First-principles data

- S3 Se2 Sr6 Te1 in C2/m, monoclinic: r²SCAN+rVV10 hole effective mass along [010] 0.30 m0, c-axis hole mass mh,c 1.2 m0, effective hole mass mh along the reciprocal axis a* 3.8 m0
- Ba2 Cu1 Ir1 O6 in I4/mmm, tetragonal: DFT (r2SCAN) mh (∥ ab) 3.8 m0, c-axis hole mass mh,c 20 m0
- Pu2 S2 Se1 in Immm, orthorhombic: r²SCAN+rVV10 c-axis hole mass mh,c 18 m0, hole effective mass along [010] 45 m0
- Ag3 S4 V1 in C2/c, monoclinic: DFT (r2SCAN) hole effective mass along [010] 0.88 m0, hole effective mass at 14° from the c axis 2.4 m0, hole effective mass at 14 degrees from the direction perpendicular to the bc plane 3.1 m0
- Br6 Mg1 Na1 Pm1 in P-31c, trigonal: r²SCAN+rVV10 mh (∥ ab) 9.9 m0, c-axis hole mass mh,c 0.80 m0
- Ir1 O12 Rb2 Te3 in C2/m, monoclinic: DFT (r2SCAN) hole eff. mass (6° from a) 1.2 m0, hole effective mass along [010] 2.7 m0, hole eff. mass (6° from ab-plane normal) 7.5 m0
- C9H15ClN2O3 in P21, monoclinic: r²SCAN+rVV10 hole mass along the a-axis 2.7 m0, hole effective mass along [010] 4.0 m0
- Cr1 I6 K1 Rb2 in R-3, rhombohedral: r²SCAN+U+rVV10 mh (∥ ab) 4.8 m0, c-axis hole mass mh,c 1.5 m0
- B1 Ba1 Na1 O3 in C2/m, monoclinic: DFT (r2SCAN) hole eff. mass (12° from a) 3.3 m0, hole effective mass along [010] 4.8 m0, hole eff. mass (12° from ab-plane normal) 24 m0
- Cl2 H4 Mg1 S2 in C2/m, monoclinic: r²SCAN+rVV10 effective hole mass 29° away from the [10−1] direction 0.66 m0, effective hole mass 10° away from the [101] direction 1.1 m0, hole effective mass along [010] 8.7 m0
- C4H13Na5O16P2 in C2/c, monoclinic: r²SCAN+rVV10 hole effective mass along [010] 30 m0, hole eff. mass (12° from ab-plane normal) 50 m0
- C12H15N3O4 in P1, triclinic: r²SCAN+rVV10 effective hole mass 11° away from the [10−1] direction 2.6 m0, effective hole mass 27° away from the [1−10] direction 8.1 m0
- K3MnCrO8 in R3m: DFT (r2SCAN) mh (∥ ab) 2.5 m0
- F1 Mg1 Mn5 O9 in P1, triclinic: r²SCAN+U hole eff. mass (17° from ab-plane normal) 8.1 m0, hole eff. mass (8° from a) 20 m0
- Dy3 In1 S6 in Pnnm, orthorhombic: DFT (r2SCAN) hole effective mass along [010] 1.1 m0, c-axis hole mass mh,c 1.4 m0, hole mass along the a-axis 1.6 m0
- ZnO (zinc oxide) in I4cm, tetragonal: DFT (r2SCAN) mh (∥ ab) 2.7 m0, c-axis hole mass mh,c 0.74 m0 [experiment: ZnO (wurtzite, P63mc): hole mass = 0.59 m_e (in the basal plane, A valence band), hole mass = 0.59 m_e (along c, A valence band)]
- O6 Ti2 V1 in Pnnm, orthorhombic: r²SCAN+U hole mass along the a-axis 4.2 m0, c-axis hole mass mh,c 14 m0, hole effective mass along [010] 16 m0
- C2 Cl2 O4 Pb2 in C2/m, monoclinic: DFT (r2SCAN) hole effective mass along [010] 1.5 m0, hole eff. mass (2° from a) 2.7 m0, hole eff. mass (2° from ab-plane normal) 6.3 m0
- C19H14N2 in P-1: r²SCAN+rVV10 hole effective mass at 5° from the b axis 1.9 m0, effective hole mass 15° away from the [10−1] direction 13 m0
- C12H13CuN3O8 in P-1, triclinic: r²SCAN+rVV10 hole effective mass at 7° from the b axis 34 m0
- Nb2 O15 P4 in P-1, triclinic: DFT (r2SCAN) hole effective mass at 3° from the c axis 2.8 m0, effective hole mass 19° away from the [110] direction 9.9 m0, effective hole mass 13° away from the [1−10] direction 23 m0
- Ca3 Mo1 O6 in R-3, rhombohedral: DFT (r2SCAN) mh (∥ ab) 4.8 m0, c-axis hole mass mh,c 6.8 m0
- H3 Ni1 Rb1 in P63/mmc, hexagonal: DFT (r2SCAN) mh (∥ ab) 8.9 m0, c-axis hole mass mh,c 0.60 m0
- Sc2Te3 (scandium(III) telluride) in R-3c, rhombohedral: r²SCAN+rVV10 mh (∥ ab) 0.35 m0, c-axis hole mass mh,c 0.12 m0